r2SCAN with HSE06 band edges run on SrAs2O6 [P-31m, trigonal], O vacancy finished: number of unpaired spins in charge state +2 = 0.00, number of unpaired spins in charge state +1 = 1, number of unpaired spins in charge state 0 = 0.00, number of unpaired spins in charge state -1 = 1, number of unpaired spins in charge state -2 = 0.00
HSE06 run on CoVSe3 [Ama2, orthorhombic] finished: calculated band gap of the monolayer = 1.14 eV
r2SCAN+rVV10 with HSE06 band edges run on ZnAs2O4 [P2_1/c, monoclinic], O vacancy, at (0.5, 0.24, 0.69), Wyckoff 4e, for the growth condition that minimizes the defect's E_f finished: defect formation energy E^f for a mid-gap Fermi level = 1.99 eV
r2SCAN run on (102)-oriented CeHf3O8 surface [P-1, triclinic], CeHfO6 termination above 2 Hf finished: energy of filled surface states above the top of the valence band = 0.17 eV, surface LUMO depth below the bulk conduction band minimum = 0.29 eV, isotropic surface stress f (tensile positive) = 1.8 N/m